Calculated properties

- Al2TaNbO8 (P2): r²SCAN cell volume per atom 10.0 Å³/atom
- NiPt (R3̄m): DFT-LDA cell volume per atom 12.7 Å³/atom